Computed values

gaseous SiBr2I2, name: dibromodiiodosilane / ωB97M-V//ωB97X-D3(BJ) / iodine 5p content of the orbital containing the added electron in the relaxed negative ion: 46 % / silicon 3s content of the orbital containing the added electron in the relaxed negative ion: 28 % / silicon 3p content of the orbital containing the added electron in the relaxed negative ion: 12 % / bromine 4p content of the orbital containing the added electron in the relaxed negative ion: 9 % / √⟨r²⟩ of the excess-electron orbital at the anion's equilibrium structure: 2.7 angstrom
gaseous SOI2, name: diiodooxosulfur / ωB97M-V//ωB97X-D3(BJ) / iodine 5p content of the orbital containing the added electron in the relaxed negative ion: 91 % / sulfur 3s content of the orbital containing the added electron in the relaxed negative ion: 5 % / √⟨r²⟩ of the excess-electron orbital at the anion's equilibrium structure: 3.0 angstrom
gaseous IF, name: iodine monofluoride / ωB97M-V//ωB97X-D3(BJ) / iodine 5p content of the orbital containing the added electron in the relaxed negative ion: 70 % / fluorine 2p content of the orbital containing the added electron in the relaxed negative ion: 25 % / √⟨r²⟩ of the excess-electron orbital at the anion's equilibrium structure: 1.8 angstrom
gaseous SnI3, name: tin triiodide / ωB97M-V//ωB97X-D3(BJ) / iodine 5p content of the orbital containing the added electron in the relaxed negative ion: 55 % / tin 5s content of the orbital containing the added electron in the relaxed negative ion: 22 % / tin 5p content of the orbital containing the added electron in the relaxed negative ion: 21 % / √⟨r²⟩ of the excess-electron orbital at the anion's equilibrium structure: 2.6 angstrom
gaseous CF3I, name: trifluoroiodomethane / ωB97M-V//ωB97X-D3(BJ) / iodine 5p content of the orbital containing the added electron in the relaxed negative ion: 62 % / carbon 2s content of the orbital containing the added electron in the relaxed negative ion: 13 % / carbon 2p content of the orbital containing the added electron in the relaxed negative ion: 12 % / fluorine 2p content of the orbital containing the added electron in the relaxed negative ion: 8 % / fraction of the excess-electron orbital not spanned by the occupied free-atom shells at the anion equilibrium geometry: 5 % / √⟨r²⟩ of the excess-electron orbital at the anion's equilibrium structure: 2.0 angstrom